First-principles data

| crystal | system | method | remark | E_vac(with adsorbate) − E_vac(without adsorbate) [eV] |
|---|---|---|---|---|
| amorphous HfO2 with 6.7 OH per nm² | reacted Si2Cl6 (split into Cl5Si2 (on O) and Cl (with no bond to the surface)), coverage 0.84 per nm² | r²SCAN on r²SCAN+rVV10 geometries | one small patch, and a learned potential made the glass; other products may be lower | 0.96 |
| α-cristobalite SiO2(101) with 4.9 single silanols per nm² | adsorbed product of the step O-Hf(C5H5)(NMe2)2* + H → O-Hf(C5H5)(NMe2)* + HNMe2 (earlier: HfCp(NMe2)3 binds at O-H and loses NMe2 as HNMe2), coverage 0.61 per nm² | r²SCAN on r²SCAN+rVV10 geometries | the product may have lower forms | -0.21 |
| bare Si(100) p(2×2) surface with tilted dimers | reacted SiMe2Cl2 (split into C2H6ClSi (on Si) and Cl (on Si)), at a coverage of 0.85/nm² | r²SCAN on r²SCAN+rVV10 geometries | other products may be lower | -0.32 |